DFT results

| crystal | case | theory | remark | nuclear quadrupole coupling constant C_Q of ¹⁷O [MHz] | η_Q |
|---|---|---|---|---|---|
| melt-quenched amorphous InGaZnO4 (quench rate 270 K/ps) | O atom (neighbours Ga at 1.88 Å (which has 5 O), In at 2.15 Å (5 O), Ga at 2.15 Å (5 O); 2.63 Å from the defect) at an O vacancy holding one H (charge +1; as H on metal; the missing O was bonded to 1 In, 1 Ga and 2 Zn; nearest metals Ga at 1.9 Å, In at 2.2 Å, Zn at 2.3 Å, Zn at 2.5 Å and Zn at 3.6 Å) | LAK on r²SCAN geometries | such values missed their lab check; a learned potential made the glass; includes a lasting rearrangement of the glass | 4.78 | 0.45 |